{"formula": "wurtzite AlN", "sg": "P63mc", "case": "C on N's site, charge +2, spin 1/2, about Cs symmetry, nucleus: N with 4 Al at 1.84 to 1.91 Å, 3.16 Å from the atom with the most spin, mean of 2 alike", "xc": "PBEsol on HSE06 geometries", "remark": "this charge is never the stable one; the ground state is unsure; the sign means little, as η is near 1", "CQ(¹⁴N) [MHz]": -0.37}
{"formula": "wurtzite GaN", "case": "complex of the gallium vacancy and a tin substitutional on gallium (VGa–SnGa), charge -1, spin 1/2, about C1 symmetry, nucleus: N with 4 Ga at 1.94 to 1.96 Å, 2.97 Å from the atom with the most spin, the lower in isotropic coupling's size of 2 such", "xc": "r2SCAN on HSE06 geometries", "CQ(¹⁴N) [MHz]": 0.06, "spin density integrated over the atom's Voronoi cell [electrons]": 0.037}
{"formula": "beta-Si3N4", "case": "gold substitutional on silicon (AuSi), charge 0, spin 1/2, about C1 symmetry, nucleus: N with 2 Si at 1.68 to 1.70 Å and 1 Au at 1.95 Å, 3.27 Å from the atom with the most spin", "xc": "r2SCAN on HSE06 geometries", "remark": "the ground state is unsure", "CQ(¹⁴N) [MHz]": 2.87, "spin density integrated over the atom's Voronoi cell [electrons]": 0.084}
{"formula": "sinoite (Si2N2O)", "case": "complex of the silicon vacancy and an oxygen antisite on the nitrogen site (VSi–ON), charge -2, spin 1/2, about C1 symmetry, nucleus: N with 2 Si at 1.63 to 1.64 Å, 2.93 Å from the atom with the most spin", "xc": "r2SCAN on HSE06 geometries", "CQ(¹⁴N) [MHz]": -1.17, "spin density integrated over the atom's Voronoi cell [electrons]": 0.069}